First-principles data

## hexagonal BiAuSr [No. 186], (11$\bar{2}$0) surface, 7.2 Å film
r2SCAN results
VBM depth below vacuum: 3.76 eV

## hexagonal SrHSBr [No. 186], (11$\bar{2}$0) surface, 7.0 Å film
PBEsol results
theoretical band gap: 3.31 eV

## cubic Cs$_{2}$PoI$_{6}$ [No. 225], (111) surface, 13.5 Å film
HSE06 results
VBM depth below vacuum: 6.49 eV

## monoclinic Al$_{2}$B$_{4}$SbPAs$_{4}$ [No. 8]
HSE06 results
remark: doubtful
conduction-band effective mass: 0.33 m0

## hexagonal YGaO3 [P63cm], P substituting for Ga, 1 in 6
LDA results
remark: doubtful: it includes the strain energy of another functional's geometry
substitution energy: 3.07 eV

## cubic GaMn$_{2}$Mo [No. 225]
PBEsol+DMFT results
maximum long-time d-shell magnetic moment in the paramagnetic phase: 1.701 μ_B
largest equal-time local magnetic moment of any d shell: 2.611 μ_B
quasiparticle mass renormalization: 3.246

## rhombohedral Bi$_{4}$AuPd$_{2}$ [No. 166], (10$\bar{1}$1) surface, 11.8 Å film
r2SCAN results
electron work function: 4.17 eV

## Y3PTe2 [P-3m1], (10-10) surface, 10.7 Å film
AM05 results
remark: doubtful: it includes the strain energy of another functional's geometry
surface energy σ: 1.16 J/m2

## orthorhombic copper(II) tantalate (CuTa$_{2}$O$_{6}$) [No. 71], silver-on-copper substitution (site 2 of 2), 1 in 4
r2SCAN results
remark: doubtful
total spin moment per cell: 2 μ_B

## orthorhombic CsO4I [Pnma], (001) surface, 7.2 Å film
r²SCAN+rVV10 results
electron affinity (EA): 4.24 eV

## Pt2CuZn [R-3m]
r2SCAN results
density of states N(E) averaged over approximately E$_{F}$ ± 0.2 eV: 0.453 states/eV per atom
average Fermi velocity: 7.401 10⁵ m/s

## cubic Cu$_{4}$PdSb [No. 216], neutral copper vacancy, 24-atom cell
r²SCAN+SOC results
density of states N(E) averaged over approximately E$_{F}$ ± 0.4 eV: 0.415 states/eV per atom

## orthorhombic Al$_{2}$PtRh [No. 65], neutral aluminum on the platinum site, 32-atom cell, from the pure elements
PET-MAD-S 1.6 (machine-learned potential) results
formation energy E$_{f}$: 2.10 eV

## Ru4IrNi2 [P3m1]
HSE12 results
density of states N(E) averaged over approximately E$_{F}$ ± 0.4 eV: 0.600 states/eV per atom

## monoclinic AlGa$_{3}$In$_{4}$Sb$_{8}$ [No. 8], neutral indium on the gallium site (site 2 of 3), 32-atom cell, from the pure elements
HSE06 results
remark: doubtful: it includes the strain energy of another functional's geometry
formation energy E$_{f}$: -0.03 eV

## tetragonal Ag$_{2}$Mg$_{4}$Sr [No. 136], (001) surface, 4.6 Å film
r2SCAN results
remark: doubtful
density of states N(E) averaged over approximately E$_{F}$ ± 0.2 eV: 0.500 states/eV per atom

## rhombohedral Al$_{3}$Pd$_{4}$Ti [No. 166], neutral aluminum on the titanium site, 32-atom cell, from the pure elements
r²SCAN+SOC results
remark: doubtful: it includes the strain energy of another functional's geometry
formation energy E$_{f}$: -0.40 eV

## B2 rhodium aluminide
SCAN results
density of states N(E) averaged over approximately E$_{F}$ ± 0.4 eV: 0.281 states/eV per atom

## Mg3Rh3Bi [R-3m], As substituting for Bi, 1 in 4
PBEsol results
density of states N(E) averaged over approximately E$_{F}$ ± 0.4 eV: 0.425 states/eV per atom

## trigonal Sn$_{3}$As$_{2}$S$_{6}$ [No. 147], (10$\bar{1}$1) surface, 8.8 Å film
PBEsol results
surface energy σ: 0.10 J/m2

## orthorhombic AlCu$_{3}$Ti$_{2}$ [No. 65]
PBEsol+DMFT results
maximum long-time d-shell magnetic moment in the paramagnetic phase: 0.437 μ_B
largest equal-time local magnetic moment of any d shell: 1.713 μ_B
quasiparticle mass renormalization: 1.366

## rhombohedral Bi$_{2}$AsTe [No. 166], (10$\bar{1}$0) surface, 3.9 Å film
PBEsol results
remark: doubtful
electron work function: 4.66 eV

## Cs2PdCuCl6 [I4/mmm], neutral Cl vacancy (next to 1 Cu and 1 Pd), 30-atom cell
optPBE-vdW results
density of states N(E) averaged over approximately E$_{F}$ ± 0.4 eV: 0.289 states/eV per atom

## SrCuZn3 [Cmcm], (100) surface, 6.0 Å film
r2SCAN results
electron work function: 3.44 eV